DFT results

Crystal, Symmetry, Case, Theory, Remark, Surface energy γ [J/m^2]
Ru3CoNiAl5, "P4mm, no. 99", "(110) facet, d_slab = 4.2 Å", r2SCAN meta-GGA, doubtful: it includes the strain energy of another functional's geometry, 2.36
Sc3RhCo2Ge3, Amm2, "(010) surface, 11.0 Å film", HSE06 hybrid DFT, doubtful: it includes the strain energy of another functional's geometry, 2.19
Rb2ZrCl2I4, "C2/m, no. 12", "(001) facet, d_slab = 19.2 Å", DFT-LDA, doubtful: it includes the strain energy of another functional's geometry, 0.10
MnRh2Al, "Fm-3m, no. 225", "(110) facet, d_slab = 6.3 Å", r2SCAN meta-GGA, -, 2.12
HfNiP, P63/mmc, "(11-20) surface, 3.7 Å film", PET-OMat-S (machine-learned potential), -, 1.90
In5GaSb6, "C2, no. 5", "(100) facet, d_slab = 20.5 Å", DFT (PBEsol), -, 0.45
Y5Ru4Ni, P4/mmm, "(110) surface, 4.8 Å film", HSE06 hybrid DFT, doubtful: it includes the strain energy of another functional's geometry, 1.44
BaSr2RhO5, "Immm, no. 71", "(100) facet, d_slab = 3.8 Å", r2SCAN meta-GGA, -, 0.84